Computed values

| formula | space group | system | method | remark | result |
|---|---|---|---|---|---|
| Mo (110), bare | - | reaction Mo(cht)(CO)3 → Mo(cht)(CO)2* + CO* (Mo(cht)(CO)3 = tricarbonyl(cycloheptatriene)molybdenum) at a full inhibitor layer of pyridine (bound by pyridine → C5H4N* + ½ H2; 4.6 per nm²), A = 1.54 nm², P = 10 Pa | transition-state theory on optB88-vdW//r2SCAN+rVV10 | not checked against measurements; a spectator ligand has slipped on or left its metal; from a constrained structure, not a true saddle; the inhibitors move aside, over an unknown barrier; the top may be a constrained point on the way into the layer; with estimated vibrations | log10 of the net turnover frequency in s⁻¹ at 150 °C, neglecting competing reactions -35.5; log10 of the net turnover frequency in s⁻¹ at 250 °C, neglecting competing reactions -29.4; log10 of the net turnover frequency in s⁻¹ at 350 °C, neglecting competing reactions -25.2 |
| bare W(110) | - | C atom (bonded to H and 2 C, and to 2 W of the surface) of intact adsorbed Ru(EtCp)2, coverage 0.88 per nm² | r2SCAN ΔSCF on r2SCAN+rVV10 geometries | not checked against measurements; partly dissociated, with a bond stretched by over 18% | C 1s binding energy shift relative to C bonded to H, 2 C and Ru in gas-phase Ru(EtCp)2 (1.43, 1.43 and 2.18 Å from its heavy neighbors), with the adsorbate-free surface's work function added -0.20 eV; initial-state part of the C 1s shift (relative to C bonded to H, 2 C and Ru in gaseous Ru(EtCp)2, 1.43, 1.43 and 2.18 Å from its heavy neighbours, after adding the adsorbate-free surface's work function) 2.40 eV; final-state (screening) part of the C 1s shift (relative to C bonded to H, 2 C and Ru in gaseous Ru(EtCp)2, 1.43, 1.43 and 2.18 Å from its heavy neighbours, after adding the adsorbate-free surface's work function) -2.60 eV |
| amorphous Al2O3 with 7.2×10¹⁴ OH/cm² | - | HfCl4 adsorbed on a full inhibitor layer of ethanol (bound by EtOH + OH* → C2H5O* + H2O; 5.4 per nm²), less one molecule per cell,, A = 1.11 nm² per cell | transition-state theory on optB88-vdW//r2SCAN+rVV10 | not checked against measurements; one patch of a glass that a learned potential made; the slab has a lower form; with estimated vibrations | Arrhenius activation energy of molecular desorption at 250 °C 1.53 eV; common logarithm of k_des in s⁻¹ for the molecularly adsorbed species leaving intact at 150 °C -0.6; common logarithm of k_des in s⁻¹ for the molecularly adsorbed species leaving intact at 250 °C 2.9; common logarithm of k_des in s⁻¹ for the molecularly adsorbed species leaving intact at 350 °C 5.3 |
| amorphous SiO2 with 1.4 free OH per nm² | - | top Si atom (originally bonded to 4 O) carrying 2 CF3COO (the surface has 2 H on its O atoms), 1.45 nm² cell | r2SCAN+rVV10 | another bridge of the slab opens too; one patch of a glass that a learned potential made; the site is in a strained three-membered ring; the surface is metastable, as it has a lower form | Bader charge of the Si atom 3.34 e; sum of the Bader charges of the ligands -1.70 e; distance the Si atom is displaced outwards 1.20 angstrom; shortest silicon–surface bond length 1.60 angstrom; no. of Si-surface bonds left 2 |
| gas-phase dissociative ionization e⁻ + GaMe(NHtBu) → Ga(NHtBu) + CH3⁺ + 2 e⁻ | - | - | PBE0-D3(BJ)//ωB97X-D3(BJ) | not checked against measurements | 0 K thermochemical threshold energy 11.15 eV |
| diamond-cubic Ge | Fd-3m | Ta on Ge's site, charge -1, 2 unpaired electrons, no free-carrier scattering, 1e20 defects/cm³ | r2SCAN + T-matrix and Boltzmann transport | this method missed its lab check on dopants that give free carriers; leaves out scattering by the defect's spin or reorientation | mean defect scattering rate of 0.5 THz phonons 0.090 ns⁻¹; mean defect scattering rate of 1 THz phonons 1.8 ns⁻¹; mean defect scattering rate of 1.5 THz phonons 21 ns⁻¹; mean defect scattering rate of 2 THz phonons 170 ns⁻¹; mean defect scattering rate of 3 THz phonons 71 ns⁻¹; mean defect scattering rate of 4 THz phonons 16 ns⁻¹ |
| NiAl(110) (clean surface) | - | surface Al atom (bonded to 6 Ni and 3 Al, and to F of the adsorbate; 0.1 Å above the adsorbate-free surface's top heavy atom) beside reacted ClF3 (split into Cl (on Al and Ni) and 3 × F (on Al)), adsorption density 1.08 nm⁻² | r2SCAN ΔSCF on r2SCAN+rVV10 geometries | its lab check passed, but had no case like this; its calibration, in a metal, may not carry over; other products may be lower | Al 2p3/2 core-level binding energy relative to E_F (calibrated against one experimental peak) 72.90 eV |
| OH/H-terminated Si0.5Ge0.5(100) (OH on Si and H on Ge in each dimer, alternating sides of the row) | - | etch step (*Ge)(*GeH)(*Si)Si(OH) + HF(g) + H2O(g) → (*Ge)(*GeH)SiF(OH) + *SiH + H2O(g) (HF breaking the Si-Si back bond, with H2O as the proton's relay), attack on the 2.36 Å bond of Si, initial distances to O, Si, Ge and Ge of 1.66, 2.36, 2.40 and 2.47 Å respectively, 1.22 nm² slab cell | transition-state theory on rev-vdW-DF2//r2SCAN+rVV10 | r2SCAN+rVV10 missed its lab check on barriers; one random arrangement of the alloy; other bonds change too | log₁₀[k(25 °C)/s⁻¹] for reaction from the adsorbed complex -9.9; log₁₀[k(250 °C)/s⁻¹] for reaction from the adsorbed complex -0.5; log₁₀[k(600 °C)/s⁻¹] for reaction from the adsorbed complex 4.6 |
| Si(111):H with one H per top Si | - | etch step (*Si)SiH(OH)2 → *SiH + Si(OH)2(g) (Si(OH)2 leaving), surface area of 1.15 nm² per cell | ωB97M-V//r2SCAN+rVV10 with a CCSD(T) cluster correction | r2SCAN+rVV10 missed its lab check on desorption | ΔE_rxn (to separated products) 1.63 eV; energy of the desorbed gaseous product relative to its adsorbed state 0.21 eV |
| a-InGaZnO4 surface, OH coverage 6.9 nm⁻² | - | reaction O-H* + O-GaMe2* → (O)2GaMe* + CH4 (later ligand exchange; following O-H* + GaMe3 → O-GaMe2* + CH4; the grafted Ga is bonded to two O of the surface), A = 1.16 nm² per surface cell | HSE06-D3(BJ)//r2SCAN+rVV10 | not checked against measurements; one patch of a glass that a learned potential made; other bonds change too | reaction energy with products at infinite separation 0.61 eV; reaction energy ΔE before by-product desorption, products adsorbed 0.42 eV; energy needed to release the adsorbed product into the gas phase 0.19 eV |
| the gas-phase ion-pair formation e⁻ + SiF(NMe2) → SiF⁺ + NMe2⁻ + e⁻ | - | - | r2SCAN-D4//ωB97X-D3(BJ) | not checked against measurements | 0 K thermochemical threshold energy 11.13 eV |
| ZnTe (zinc telluride) | F-43m | Br substituting for Te at the (111) coherent twin boundary, rotation-type twin, total supercell charge +1 | r2SCAN meta-GGA | - | QTAIM charge of Br in the site adjacent to the fault plane -0.61 e; nearest-neighbour distance of Br at the site closest to the fault plane 2.804 angstrom; QTAIM charge of Br at a site remote from the fault -0.61 e; shortest interatomic distance to Br at a site far from the fault 2.806 angstrom |